Q: What does DFT-PBEsol give for CdPbC4N4S4 in C2?
A: The lowest optical phonon at the zone centre (negative if imaginary) is 41.35 cm⁻¹, the mean electronic relative permittivity is 4.218 and the long-wavelength refractive index (mean over directions) is 2.054.